Simulation summary

Calculations on Ti3Ni2Si4 (C2/m) with r²SCAN yield a Fermi-level DOS projected onto Ti 3d orbitals (per eV per Ti atom) of 0.90, a Fermi-level DOS projected onto Ni 3d orbitals (per eV per Ni atom) of 0.29 and a Fermi-level DOS projected onto Si 3p orbitals (per eV per Si atom) of 0.091.
Calculations on Be1 Cs1 Sb1 Te3 (P2_1/m, #11) with r2SCAN+rVV10 yield a minimum beryllium–tellurium bond distance d_min of 2.46 Å, a minimum antimony–tellurium bond distance d_min of 2.88 Å and a minimum cesium–tellurium bond distance d_min of 3.81 Å.
With r2SCAN+U+rVV10, we obtain for Cs3KCr2Br9 (P-3m1) a width of the fully spin-polarized energy window below the VBM of 1.33 eV and an opposite-spin conduction band edge above the CBM of 2.31 eV.
Calculations on Sn1 Ti1 V1 (I4/mmm, #139) with r²SCAN yield a DOS(EF) (with SOC) of 0.50 per eV per atom.
With r²SCAN, we obtain for Ir1 Sr2 Zn6 (P-3m1, #164) an imaginary part of the interband dielectric function at 3 eV of 11 and an imaginary part of the interband dielectric function at 5 eV of 3.4.
With r²SCAN, we obtain for Co2 N1 Ni1 Zn1 (P4/mmm, #123) a number of 3d electrons per cobalt atom in filled states of 7.8, a normalized first moment of the occupied Co 3d projected density of states about EF of -2.51 eV, a number of 3d electrons per nickel atom in filled states of 8.8, a normalized first moment of the occupied Ni 3d projected density of states about EF of -2.41 eV, a number of 3d electrons per zinc atom in filled states of 10 and a normalized first moment of the occupied Zn 3d projected density of states about EF of -7.55 eV.
With r²SCAN, we obtain for Au1 B1 Nb1 (Cmcm, #63) a lightness in the CIE L*a*b* color space of 76, a redness (a*) of 0.00, a colour coordinate b* of 4 and a CIELAB chroma of 4.
Calculations on Ca3Th2UN6 (C2/m) with r²SCAN yield a U-site μ_spin magnitude (incl. SOC) of 0.84 μ_B.
Calculations on L12 NbZn3 with r²SCAN yield a reflectance dip wavelength of 600 nm and a R_min at the reflectivity dip of 36 %.
With r²SCAN, we obtain for Au8AlSn2 (C2/m) a mean net atomic charge of Au from Bader analysis of -0.45 e, a mean net atomic charge of Al from Bader analysis of 2.00 e and a mean net atomic charge of Sn from Bader analysis of 0.81 e.
With r²SCAN, we obtain for C3 Nb4 P1 (P6_3/mmc, #194) a lightness in the CIE L*a*b* color space of 83, a redness (a*) of -1, a colour coordinate b* of 10 and a CIELAB chroma of 10.
Calculations on HfFeIrAl (F-43m) with r2SCAN shifted to the HSE06 gap yield a long-wavelength limit of the optical refractive index n∞ of 4.48, an optical permittivity ε_opt of 20.0, a refractive index at 589 nm of 5.86, an energy at which direct absorption first reaches 1 per micrometre of 1.53 eV, a calculated absorption onset energy minus bandgap of 0.02 eV and an energy at which direct absorption first reaches 10 per micrometre of 1.79 eV.
Calculations on Fr1 Gd1 Po2 (R-3m, #166) with r2SCAN+rVV10 yield an electric field gradient Vzz at Po of 0.37 ×10²¹ V/m² and a Po quadrupolar asymmetry parameter ηQ of 0.22.
With r2SCAN+rVV10, we obtain for FrCuAmS3 (Cmcm) a mean Bader basin volume V_Bader of Fr of 40.0 Å3, a mean Bader basin volume V_Bader of Cu of 13.3 Å3, a mean Bader basin volume V_Bader of Am of 18.7 Å3 and a mean Bader basin volume V_Bader of S of 29.3 Å3.
Calculations on TaMn4Ni15 (P4/mmm) with r²SCAN yield a Fermi-level DOS projected onto Ta 5d orbitals (per eV per Ta atom) of 0.31, a Fermi-level DOS projected onto Mn 3d orbitals (per eV per Mn atom) of 0.14 and a Fermi-level DOS projected onto Ni 3d orbitals (per eV per Ni atom) of 0.47.
With r2SCAN + SOC, we obtain for Ca1 H6 Li1 Rh1 (F-43m, #216) a valence-band spin splitting of 0.00 meV and a conduction-band spin splitting of 0.00 meV.
In experiments on SrSe (NaCl type, Fm-3m), the band gap is 3.81 eV (single crystal, 2 K, indirect, X conduction band to Γ valence band). Calculations on SrSe (R3m) with HSE yield a calculated band gap of 3.2 eV.
With r²SCAN, we obtain for Ni3 Sb1 Zn2 (P-3m1, #164) a Fermi-level DOS projected onto Ni 3d orbitals (per eV per Ni atom) of 0.54, a Fermi-level DOS projected onto Zn 3d orbitals (per eV per Zn atom) of 0.009, a Fermi-level DOS projected onto Sb 5s orbitals (per eV per Sb atom) of 0.049 and a Fermi-level DOS projected onto Sb 5p orbitals (per eV per Sb atom) of 0.39.
Calculations on Li2ZnSiO4 (P21/c) with r²SCAN yield a shear modulus G of 49.0 GPa, an elastic modulus of 126 GPa, a Poisson's coefficient ν of 0.29, a density of 3.42 g/cm3, a hydrostatic bulk modulus of 97.6 GPa and a universal anisotropic index of 0.18.
Calculations on Y3Mg2Sn (P-3m1) with r²SCAN yield a calculated electronic band gap Eg with SOC included of 0.00 eV.
Calculations on Ca2MgZn (P4/mmm) with r²SCAN yield an unscreened plasma energy of the conduction electrons of 5.42 eV, a minimum unscreened plasma energy over polarizations of 5.32 eV, a first (lowest) plasmon energy of 10.73 eV, a plasmonic quality factor −ε1/ε2 at 633 nm of 0.71, a total solar absorptance of an opaque surface of 29 % and a luminous transmittance T_lum for a 10 nm thin film of 40 %.
Calculations on Ba2 Cu1 Rh1 Sb2 (P-6m2, #187) with r2SCAN+rVV10 yield a V/N of 29 Å³/atom.
Calculations on ScPd3Pt (C2/m) with r²SCAN yield a lightness in the CIE L*a*b* color space of 79, a redness (a*) of 0.00, a colour coordinate b* of 0.00 and a CIELAB chroma of 0.00.
Calculations on Al1 Cu1 Hf1 (Imma, #74) with r²SCAN yield an imaginary part of the interband dielectric function at 0.5 eV of 67, an imaginary part of the interband dielectric function at 0.75 eV of 52, an imaginary part of the interband dielectric function at 1 eV of 37, an imaginary part of the interband dielectric function at 1.25 eV of 30, an imaginary part of the interband dielectric function at 1.5 eV of 27 and an imaginary part of the interband dielectric function at 2 eV of 15.
With r²SCAN, we obtain for Co2 Rh1 Zr8 (C2/m, #12) a ΔEf of -0.2 eV/atom.
With r²SCAN, we obtain for Ag1 Ge2 La1 Ni1 (I-4m2, #119) a size of the Ge NMR quadrupolar coupling CQ of 33.7 MHz and a highest pure quadrupole resonance frequency of germanium of 5.57 MHz.
With HSE, we obtain for Cs4 Fe1 O5 Rb2 Zn1 (Cm, #8) a calculated band gap of 2.5 eV.
Calculations on RbAgCdBr4 (P21/m) with r2SCAN+rVV10 yield a minimum cadmium–bromine bond distance d_min of 2.57 Å, a minimum silver–bromine bond distance d_min of 2.64 Å and a minimum rubidium–bromine bond distance d_min of 3.36 Å.
Calculations on F9 Ni2 Pb1 Tl3 (P-3m1, #164) with r2SCAN+U shifted to the HSE06 gap yield a long-wavelength limit of the optical refractive index n∞ of 1.85, an optical permittivity ε_opt of 3.41, a refractive index at 589 nm of 1.89, an optical anisotropy Δn in the long-wavelength limit of 0.002, a birefringence (λ = 589 nm) of 0.001 and a νd of 30.
Calculations on barium hexafluoridorhodate(IV) (BaRhF6) (R-3, #148) with HSE yield a size of the largest magnetic moment inside any rhodium atomic sphere of 0.63 μ_B.
With r2SCAN+rVV10, we obtain for Cu1 Rh1 Te4 (P2/m, #10) a ΔEf of -0.3 eV/atom.
With r2SCAN+U+rVV10, we obtain for Br4 Co1 Mg1 (C2/m, #12) a maximum spin moment within an atomic sphere of 2.67 μ_B.